| compound | system | method | remark | result |
|---|---|---|---|---|
| In in place of Si at the interface of SiO2 on Si(001), rough model | 0.42×10¹⁴ per cm² | r2SCAN | an idealized interface; this method failed its lab check | energy change on moving the impurity from bulk silicon to the interface -0.45 eV |
| Ru(0001) on Hf-ended SrHfO3(101) (orthorhombic perovskite structure) | - | r2SCAN+rVV10 | - | equilibrium interface separation d$_{eq}$ 2.13 Å |
| SrTl(110) deposited on ScPtSb(110) | - | r2SCAN+rVV10 with HSE06 band edges | this method failed a lab check: a barrier's change between two metals on one substrate | φ$_{Bn}$ 0.85 eV; φ$_{Bp}$ -0.08 eV |
| TiAl$_3$(001)/cubic CdS(100) | - | r2SCAN+rVV10 | - | shortest distance across the interface 2.40 Å; interface dipole -1.93 eV |
| Si(100)/MoSi$_2$ interface, with Y segregated at the interface | - | r2SCAN with HSE06 band edges | this method failed its lab check | φ$_{Bn}$ 0.41 eV; φ$_{Bp}$ 0.70 eV |
| Ni$_3$P(110)/BaZrO$_3$(100) | - | r2SCAN+rVV10 | this method failed a lab check: work of separation | interfacial work of separation 1.58 J/m² |
| Mo$_3$Ge(100) deposited on CaO(100) | - | r2SCAN+rVV10 with HSE06 band edges | this method failed a lab check: a barrier's change between two metals on one substrate | φ$_{Bn}$ 1.72 eV; φ$_{Bp}$ 3.59 eV |
| crystalline NiOs–a-HfO$_2$ interface, with 2 O/nm² at the interface | - | r2SCAN | a learned potential made the glass | vacuum work function of the separated metal slab 5.754 eV; work of adhesion W$_{ad}$ for rigid separation 2.064 J/m² |
| Pn-3m SiC2N4(100) on Pmn21 Ag3PS4(100) | - | r2SCAN+rVV10 with HSE06 band edges | - | ΔE$_v$ (SiC$_2$N$_4$ relative to Ag$_3$PS$_4$) -1.45 eV; ΔE$_c$ (SiC$_2$N$_4$ relative to Ag$_3$PS$_4$) 1.81 eV |
| 1L TiS$_3$ in contact with Bi(01$\bar{1}$2) | - | r2SCAN+rVV10 with HSE06 band edges | this method failed a lab check: a barrier's change between two contacts, against spectra | φ$_{Bn}$ 0.245 eV; φ$_{Bp}$ 0.87 eV |
| a-La$_{0.6}$Ga$_{0.4}$O$_{1.5}$/4H-SiC | - | r2SCAN | a learned potential made the glass | mass density of the insulator 5.566 g/cm3; relative permittivity of the insulating film at optical frequencies 3.756 |
| Zr3In on AlAs(110) | - | r2SCAN | - | γ$_{int}$ 0.28 J/m² |